First-principles data

[r²SCAN] hexagonal HgSe (P6_3mc), at the lattice parameters of HgS: theoretical band gap Eg = 0.00 eV [experiment: unstrained HgSe (F-43m): band gap = 0.0 eV (zero-gap material)]
[r²SCAN] monoclinic Co3FeNi4 (Cm): density of states within about 0.2 eV of the Fermi energy = 0.893 states/eV per atom, degree of spin polarisation around EF = -69.95 %, largest on-site spin moment = 2.921 μB
[r²SCAN] rhombohedral ordered In0.25Al0.75N (R3m): θD from elastic constants = 692.2 K
[r²SCAN+D3(BJ)] hexagonal Eu4PdCuZn2 (P-6m2): enthalpy of formation = -0.32 eV atom⁻¹
[r²SCAN+D3(BJ)] trigonal S (P3_221), under uniaxial strain of +0.5% in the [0001] direction: energy difference ΔE with respect to the unstrained lattice = 0.225 meV/atom, uniaxial stress (tension positive) = 0.716 GPa
[HSE06] trigonal ordered Si0.5Ge0.5 (P3m1): calculated density = 3.913 g/cm³, ⟨dNN⟩ = 2.401 Å, a-axis lattice constant = 3.919 Å, length of lattice vector c = 16.07 Å, average nearest-neighbor distance at the 4-coordinate Ge site = 2.403 Å
[r²SCAN+SOC] monoclinic VMoSiGe3 (Cm): theoretical band gap Eg = 0.00 eV
[DSH] cubic K2CaPbI6 (Fm-3m): theoretical lowest direct bandgap = 4.795 eV, median of the energy distribution of optical transitions = 7.550 eV
[HSE06] orthorhombic CuAlSSe (I2_12_12_1), (010)-plane biaxial strain: +2%: theoretical band gap Eg = 2.61 eV
[r²SCAN] tetragonal CdGeBi2 (I-42d), at the lattice parameters of HgGeBi2: ⟨dNN⟩ = 2.803 Å, average nearest-neighbor distance at the 4-coordinate Cd site = 2.908 Å
[HSE06] W4CoAl3 (Cm): enthalpy of formation = -0.01 eV atom⁻¹
[r²SCAN+rVV10] rhombohedral Sn2HfSiO6 (R3): electron band mass = 0.95 m0
[r²SCAN] NiAs-type TiSe (P6_3/mmc), P = 3 GPa: theoretical band gap Eg = 0.00 eV
[PBEsol+SOC] D03 Fe3Al, under uniaxial strain of -3.6% in the [111] direction, other dimensions fixed: density of states within about 0.2 eV of the Fermi energy = 0.949 states/eV per atom, largest on-site spin moment = 2.222 μB, maximum magnitude of the site-projected orbital moment = 0.048 μB [experiment: unstrained Fe3Al (D03, Fm-3m): ordered moment = 1.46 μB (for Fe, Fe1 site)]
[HSE06] RuRhNiIr (Cmm2): theoretical band gap Eg = 0.00 eV
[HSEsol] orthorhombic PtZn7Ni (Fmm2): volume per atom = 13.5 Å^3/atom